First-principles data

Q: What does r²SCAN + dilute-defect thermodynamics with r²SCAN vibrations give for a nickel interstitial (Ni_i) in Ni3Si (trinickel silicide) (Pm-3m) (Ni-Ni dumbbell on Ni's site, oriented about ⟨100⟩) (remark: not checked against measurements; uses lower magnetic states in which it wasn't relaxed)?
A: The log10 ceq (per lattice site) at 400 °C, stoichiometric composition is -23.6, the log10 of the equilibrium defect concentration per lattice site at 400 °C with 0.2 at.% excess Ni is -22.5 and the log10 of the equilibrium defect concentration per lattice site at 400 °C with 0.2 at.% excess Si is -24.7.

Q: What does DFT-r2SCAN give for As-for-Si substitution at the (114)[1-10] symmetric tilt grain boundary in MoSi2 with the C11b structure (substituting for Si 0.7 Å from the boundary plane, one solute atom per 0.81 nm²) (remark: not checked against measurements)?
A: The energy of the segregated solute minus that of the solute on a substitutional site in bulk MoSi2 is -0.12 eV.

Task: estimate the LC-ωPBE result for an N dangling bond (backed by three Ga) near the interface of HfO2 on GaN(0001) (1.1 Å into the GaN from interface 2, the N face, (000-1), of GaN against HfO2, total charge 0, reaction: N• + H2 → N-H + H) (remark: one path at one site in one model; the released atom ends up bonded, not free; may include a change elsewhere in the stack; the start is hardly a minimum; not checked against measurements).
Answer: activation energy of the forward reaction 0.10 eV and energy of the final state relative to the initial state -1.34 eV

Task: estimate the DFT-HSE06 result for O_i near the a-Al2O3/a-InGaZnO4 interface (0.8 Å into the amorphous InGaZnO4 from interface 1, bonded to 1 O at charge +2, bonded to 1 Al + 1 Ga + 1 Zn at charge -2, Fermi level at the VBM of amorphous InGaZnO4, against O2 molecules) (remark: one site in one model; not checked against measurements).
Answer: defect formation energy E_f for q = +2 -1.79 eV, defect formation energy E_f for q = +1 -0.66 eV and defect formation energy E_f for q = 0 0.94 eV

Q: What does HSE06 ΔSCF on r²SCAN+rVV10 geometries give for a C atom (in C9H16HfN2; bonded to 3 H and N; one of 3 alike) of the adsorbed product of the step O-Hf(C5H5)(NMe2)2* + H → O-Hf(C5H5)(NMe2)(NMeCH2)* + H2 (earlier: HfCp(NMe2)3 binds at O-H and loses NMe2 as HNMe2) on α-cristobalite SiO2(101) with 4.9 single silanols per nm² (coverage 0.61 per nm²) (remark: its lab check passed, but had no case like this; the product may have lower forms)?
A: The BE(C 1s) relative to E_vac of the surface prior to adsorption (single-line experimental calibration) is 291.14 eV.

Q: What does RPBE on rescaled rev-vdW-DF2 geometries give for B in place of one Ti atom 2.2 Å below the TiN(100) surface (B relaxes off the site) (remark: the same calculation in rev-vdW-DF2 missed its lab check on pure metals; run without spin, though it may be magnetic; reference state: run without spin, though it may be magnetic)?
A: The segregation energy E_seg with respect to the same type of site at a depth of 4.2 Å (negative if this site is favoured) is 0.09 eV.

Q: What does DD-r²SCAN give for substitutional aluminum (Al_C) in cubic diamond (carbon) (net spin 1 μB at charge 0 and 0 μB at charge -1) (remark: other motions may carry the capture; the carrier changes its orbital on the way; such barriers missed their lab check, and real ones can be far lower)?
A: The Marcus barrier for hole capture in charge state -1 is 0.64 eV.

Q: What does DFT-HSE06 give for the gallium–vacancy complex (Ga_Zn–V_Zn) in InGaZnO4 (IGZO) (P2/m) (Ga and Zn ordered in rows, charge 0, spin 1/2, about Cs symmetry, nucleus: Ga with 5 O at 1.88 to 2.05 Å, part of the defect, 4.85 Å from the atom with the most spin) (remark: this charge is never the stable one)?
A: The ⁶⁹Ga quadrupolar coupling constant CQ is -9.79 MHz, the ηQ is 0.56 and the Voronoi spin population of the atom is 0.000 electrons.

Q: What does harmonic transition-state theory on optB88-vdW//rev-vdW-DF2 give for dissociation of adsorbed O2 into 2 adsorbed O atoms on Rh(111) at a Cl precoverage of 6.0 nm⁻² (1.01 nm² cell) (remark: the same calculation in rev-vdW-DF2 missed its lab check on clean surfaces' barriers)?
A: The log10 k_fwd (s⁻¹) at 200 °C is 10.3, the log10 k_fwd (s⁻¹) at 300 °C is 10.8, the log10 k_fwd (s⁻¹) at 400 °C is 11.1 and the lg(k_rev/s⁻¹) at 300 °C, site-normalised, unit coverages is -6.7.

Q: What does RPBE give for the Ta adatom on Al/Ta-terminated D022 Al3Ta(112) (ideal cut) (remark: the same calculation in r2SCAN missed its lab check on pure metals' adatoms; its lowest form is Ta on Al's site plus Al adatom; a lower path may exist; uses lower magnetic states in which it wasn't relaxed)?
A: The transition-state energy relative to the unreconstructed defect for migration perpendicular to [11-1] is 0.52 eV.

Q: What does ωB97X-D3(BJ) give for gaseous GaMe(dmae)⁻ (singlet, anion of: (2-dimethylaminoethoxo)(methyl)gallium)?
A: The net atomic charge of gallium in the Hirshfeld scheme is -0.14 e, the net Hirshfeld charge on the Me ligand is -0.39 e and the Hirshfeld charge on the 2-dimethylaminoethoxo ligand is -0.47 e.

Task: estimate the HSE06 on r²SCAN geometries result for an O atom (bonded to 2 In and 1 Ga; to 2 In, 1 Ga and 1 Zn without the defect; 3.23 Å from the defect) at an O vacancy holding one H (charge -1; as H on metal; the missing O was bonded to 2 In, 1 Ga and 1 Zn; nearest metals In at 1.5 Å, In at 1.8 Å, In at 2.6 Å, In at 2.8 Å and Ga at 3.4 Å) in amorphous mixed oxide of indium, gallium and zinc in the atomic proportions 2:3:1 (remark: such values missed their lab check; a learned potential made the glass; metals trap two of the electrons, and in HSE06 such forms are almost never as stable as charge +1).
Answer: ¹⁷O QCC (C_Q) 4.33 MHz